Simulation summary

1. Rh monomer on Mo(100): r2SCAN+rVV10 (remark: this method missed its lab check on barriers; probably depends on the cell's size; the slab's magnetism may be an artefact) E_a (exchange mechanism, adatom with surface atom) 1.117 eV
2. W monomer on Al(111): r2SCAN+rVV10 (remark: this method missed its lab check on barriers; the search for paths was incomplete; a lower route may have been missed; functionals disagree on its spin) E_a (exchange mechanism, adatom with surface atom) 0.225 eV
3. single Cu adatom on W(110) with 0.25 ML Bi substituted into the top layer: GGA-PBEsol (remark: not checked against measurements; the adatom is metastable, as it's lower once it enters or rearranges the surface; probably depends on the cell's size; the added element's arrangement is assumed) E_a (exchange mechanism, adatom with surface atom) 0.970 eV
4. single Ru adatom on Ta(110) with 0.25 ML Sn substituted into the top layer: RPBE (remark: not checked against measurements; the added element's arrangement is assumed) E_a (exchange mechanism, adatom with surface atom) 0.810 eV
5. single W adatom on Cu(100) with 0.25 ML Mn substituted into the top layer: r2SCAN+rVV10 (remark: not checked against measurements; the adatom is metastable, as it's lower once it enters or rearranges the surface; functionals disagree on its spin; the added element's arrangement is assumed) E_a (exchange mechanism, adatom with surface atom) 0.602 eV
6. Mo monomer on Ru(10-10): RPBE (remark: the same calculation in r2SCAN+rVV10 missed its lab check on barriers; the program warned about an electronic state; the slab's magnetism may be an artefact) E_a (exchange mechanism, adatom with surface atom) 1.494 eV